First-principles data

Compound, Symmetry, Case, Theory, Result
La3WO6(BO3), P63, "(11-20) surface plane, terminated by La over La and 2 O", r²SCAN, out-of-plane displacement of outer lanthanum atoms (positive away from the slab centre) -0.36 Å
NiC6N2H4Br2, Pmc21, "(100) surface, ending in half a plane of Br over NiC6N2H4", r2SCAN+rVV10, out-of-plane displacement of outer bromine atoms (positive away from the slab centre) 0.02 Å
Ca2ZnAl3, Cm, "(010) surface plane, terminated by Ca2ZnAl3 over Ca2ZnAl3", r²SCAN, out-of-plane displacement of outer calcium atoms (positive away from the slab centre) 0.10 Å; out-of-plane displacement of outer zinc atoms (positive away from the slab centre) -0.12 Å
CrFe3Al2, Cmmm, "(021) surface plane, terminated by a half-occupied layer of Al over Fe", r²SCAN, out-of-plane displacement of outer aluminum atoms (positive away from the slab centre) -0.07 Å
CeIr2, Fd-3m, "(110) surface plane, terminated by a half-occupied layer of CeIr over Ir", r²SCAN, out-of-plane displacement of outer cerium atoms (positive away from the slab centre) -0.17 Å; out-of-plane displacement of outer iridium atoms (positive away from the slab centre) -0.40 Å
In2AlN3, Cmc21, "(100) surface, ending in In over N", r²SCAN, out-of-plane displacement of outer indium atoms (positive away from the slab centre) -0.15 Å
K3CaHP2O8, C2/m, "(100) surface plane, terminated by O over K", r²SCAN, out-of-plane displacement of outer oxygen atoms (positive away from the slab centre) -0.16 Å
KZnAs, P63/mmc, "(11-24) surface plane, terminated by KZnAs over KZnAs", r2SCAN+rVV10, out-of-plane displacement of outer potassium atoms (positive away from the slab centre) 0.35 Å; out-of-plane displacement of outer zinc atoms (positive away from the slab centre) -0.49 Å; out-of-plane displacement of outer arsenic atoms (positive away from the slab centre) 0.19 Å
EuHg, Pm-3m, "(111) surface, ending in half a plane of Hg over Eu", r²SCAN, out-of-plane displacement of outer mercury atoms (positive away from the slab centre) -0.31 Å
LaB2C2, P4/mbm, "(101) surface plane, terminated by a half-occupied layer of La over BC", r²SCAN, out-of-plane displacement of outer lanthanum atoms (positive away from the slab centre) -0.14 Å
FeNb4S8, P63/mmc, "(10-11) surface plane, terminated by a half-occupied layer of Fe over 2 S, 2 S and 4 Nb", r²SCAN, out-of-plane displacement of outer iron atoms (positive away from the slab centre) -1.06 Å
Sr2CuMnO3S, P4/nmm, "(100) surface plane, terminated by Sr2CuMnO3S over Sr2CuMnO3S", r²SCAN, out-of-plane displacement of outer copper atoms (positive away from the slab centre) -0.35 Å; out-of-plane displacement of outer manganese atoms (positive away from the slab centre) 0.09 Å; out-of-plane displacement of outer sulfur atoms (positive away from the slab centre) 0.18 Å
ZrTeSeS, P21/m, "(10-1) surface plane, terminated by Te over S", r2SCAN+rVV10, out-of-plane displacement of outer tellurium atoms (positive away from the slab centre) 0.41 Å
CaMgP2O7, P-1, "(100) surface plane, terminated by O over O", r²SCAN, out-of-plane displacement of outer oxygen atoms (positive away from the slab centre) -0.38 Å
TaAs2, C2/m, "(20-1) surface, ending in As over As and Ta", r²SCAN, out-of-plane displacement of outer arsenic atoms (positive away from the slab centre) 0.01 Å
Ba6PdAg, P-31c, "(10-10) surface, ending in Ba4Ag over Ba4Pd2", r²SCAN, out-of-plane displacement of outer barium atoms (positive away from the slab centre) -0.05 Å; out-of-plane displacement of outer silver atoms (positive away from the slab centre) 0.13 Å